{"formula": "YFe5Al7", "sg": "Imm2", "xc": "r²SCAN", "rms Fermi velocity [10⁵ m/s]": 3.66, "a-axis plasma frequency [eV]": 2.31, "plasma frequency for light polarized along b [eV]": 2.90, "c-axis plasma frequency [eV]": 3.75}
{"formula": "CaNi2Al", "sg": "P6_3/mmc", "xc": "r²SCAN", "rms Fermi velocity [10⁵ m/s]": 5.97, "a-axis plasma frequency [eV]": 6.32, "plasma frequency for light polarized along b [eV]": 6.32, "c-axis plasma frequency [eV]": 3.26}